Calculated properties

| Compound | Space group | Method | Electronic density of states near the Fermi level (within about 0.4 eV) [states/eV per atom] |
|---|---|---|---|
| Hf5NbC6 | P-3m1 | DFT-LDA | 0.209 |